formula  space group  functional  remark  highest optical phonon frequency at Γ [cm⁻¹]
Ca₄MnTe₅  No. 82  r²SCAN+rVV10  without LO-TO splitting  195
Cu₂BeGeS₄  No. 82  hybrid DFT (HSE06)  without LO-TO splitting  531